{"compound": "amorphous InGaZnO4 (cooled at 3 K/ps)", "system": "O atom (bonded to 1 In and 2 Ga; 3.08 Å from the defect) at an O vacancy (charge 0; the missing O was bonded to 1 Ga and 2 Zn; nearest metals Ga at 1.4 Å, Zn at 1.8 Å, Zn at 1.9 Å, Ga at 2.9 Å and Ga at 3.0 Å)", "method": "DFT-r2SCAN", "remark": "not checked against measurements; a learned potential made the glass; with the core hole its sign may differ", "O 1s BE shift (initial state only) vs. mean O BE of the defect-free film [eV]": 0.31, "initial-state contribution to the O 1s binding energy shift, referenced to the same atom with no defect present [eV]": 0.03}
{"compound": "the gas-phase dissociative ionization e⁻ + CrO2Cl(NH2) → CrO2Cl + NH2⁺ + 2 e⁻", "method": "PBE0-D3(BJ)//ωB97X-D3(BJ)", "remark": "not checked against measurements; the double hybrid and the other functionals disagree", "0 K thermochemical threshold energy [eV]": 13.90}
{"compound": "sinoite (Si₂N₂O)", "system": "v_{N}–v_{Si} complex, charge 0, spin 1/2, about C1 symmetry, nucleus: Si with 1 O at 1.63 Å and 3 N at 1.72 to 1.73 Å, 3.71 Å from the atom with the most spin", "method": "r2SCAN on HSE06 geometries", "remark": "the isotropic part lacks core polarization", "²⁹Si Fermi contact term [MHz]": 1.87, "²⁹Si anisotropic HFCC A_aniso (A∥ = A_iso + 2A_aniso) [MHz]": -0.26}
{"compound": "the gas-phase ion-pair formation e⁻ + Y(OMe)2 → Y(OMe)⁺ + OCH3⁻ + e⁻", "method": "B2GP-PLYP-D3(BJ)//ωB97X-D3(BJ)", "remark": "not checked against measurements", "0 K thermochemical threshold energy [eV]": 8.87}
{"compound": "Mg_Zr in a stack of (010)-oriented m-ZrO₂ between (001)-oriented TiN electrodes with an O excess of 5.5 nm⁻²", "system": "3.2 Å from the electrode's outer plane at interface 1, in the monoclinic ZrO2, at a site bonded to 7 O, 9.2×10¹³ per cm²", "method": "DFT-r2SCAN", "remark": "one site in one model; only its sign was checked against measurements", "electron barrier shift (positive for an increase in effective work function) [eV]": 0.20}
{"compound": "O vacancy with Mg in place of Hf beside it near the interface of amorphous HfO2 on amorphous In2O3", "system": "0.0 Å into the amorphous HfO2 from interface 1", "method": "DFT-r2SCAN", "remark": "one site in one model; shallow levels aren't counted", "equilibrium trap charge state with EF at Ev of a-In₂O₃ [e]": 2, "stable charge state at the CBM of amorphous In₂O₃ [e]": 0.00}
{"compound": "gas-phase reaction Ru(EtCp)2 + H2 → Ru(EtCp)H + EtCpH", "method": "transition-state theory on CCSD(T)//PBE0-D3(BJ)", "remark": "not checked against measurements; the saddle lies below the separated products; oxidative addition wasn't searched", "log10 of the rate per molecule in s⁻¹ at a co-reactant partial pressure of 100 Pa and 200 °C": -29.2, "log10 of the rate per molecule in s⁻¹ at a co-reactant partial pressure of 100 Pa and 300 °C": -22.0, "log10 of the rate per molecule in s⁻¹ at a co-reactant partial pressure of 100 Pa and 400 °C": -17.8}
{"compound": "amorphous In-Ga-Zn-O (In:Ga:Zn = 1:1:2)", "system": "Ga atom (bonded to 4 O; 2.95 Å from the defect) at an O vacancy holding two H (charge 0; as two H on metals; the missing O was bonded to 1 In, 1 Ga and 2 Zn; nearest metals In at 1.9 Å, Zn at 2.4 Å, Zn at 2.4 Å, Ga at 2.7 Å and Zn at 3.4 Å)", "method": "DFT-r2SCAN", "remark": "such values missed their lab check; a learned potential made the glass; includes a lasting rearrangement of the glass; the sign means little, as η is near 1", "⁷¹Ga C_Q [MHz]": 12.1, "EFG tensor asymmetry": 0.92}
{"compound": "NiCp(NO) adsorbed on Si-terminated NiSi2(111)", "method": "rev-vdW-DF2", "adsorbate Ni–N bond length [Å]": 1.87, "adsorbate N–O bond length [Å]": 1.50}
{"compound": "V2AlC", "space_group": "P63/mmc", "system": "H trapped at a vacancy of Al, H next to 3 V", "method": "DFT-r2SCAN", "QTAIM atomic charge q(H) [e]": -0.53, "hydrogen atomic volume V from Bader partitioning [Å3]": 6.3}
{"compound": "HfAs₂", "space_group": "Pnma", "system": "r2SCAN structure, axes b < a < c", "method": "DFT-PBEsol", "G/A (ballistic) across (111) [×10¹⁵ S/m²]": 0.0754}
{"compound": "amorphous In-Ga oxide (In:Ga = 1:5)", "system": "O atom (bonded to 1 In and 2 Ga; 3.43 Å from the defect) at an O vacancy (charge +2; the missing O was bonded to 1 In and 2 Ga; nearest metals Ga at 2.0 Å, In at 2.4 Å, Ga at 2.5 Å, Ga at 3.4 Å and Ga at 3.7 Å)", "method": "DFT-r2SCAN", "remark": "such values missed their lab check; a learned potential made the glass; the structure isn't a minimum in HSE06; includes a lasting rearrangement of the glass", "C_Q(¹⁷O) [MHz]": 4.33, "EFG tensor asymmetry": 0.19}
{"compound": "bare Pt(111) surface", "system": "MoO2Cl2 adsorbed on a full inhibitor layer of acetylacetone (enol) (bound by Hacac → C5H7O2* + ½ H2; 2.4 per nm²), 1.67 nm² cell", "method": "transition-state theory on r2SCAN+rVV10", "remark": "not checked against measurements; with estimated vibrations", "Arrhenius desorption activation energy of the intact molecule at 400 °C [eV]": 0.70, "log10(ν_des / s⁻¹) for desorption of the intact molecule at 400 °C": 17.4, "log10(k_des/s⁻¹) for molecular desorption at 250 °C": 10.6, "log10(k_des/s⁻¹) for molecular desorption at 400 °C": 12.2, "log10(k_des/s⁻¹) for molecular desorption at 550 °C": 13.1}
{"compound": "CHCN on the (111) surface of nickel", "method": "RPBE//rev-vdW-DF2", "remark": "the same calculation in rev-vdW-DF2 missed its lab check", "formation energy E_f with respect to gaseous CH₄, NH₃ and H₂ [eV]": 4.49}
{"compound": "gas-phase dissociative ionization e⁻ + TiCpBr3 → TiBr3⁺ + Cp + 2 e⁻", "method": "B2GP-PLYP-D3(BJ)//ωB97X-D3(BJ)", "remark": "not checked against measurements", "0 K thermochemical threshold energy [eV]": 11.95}
{"compound": "gaseous RuClBr3", "system": "name: tribromochlororuthenium", "method": "r2SCAN-D4//ωB97X-D3(BJ)", "electronic energy of the triplet state with respect to the singlet state [eV]": 0.19, "Eel(S = 2) − Eel(S = 0) [eV]": 0.00}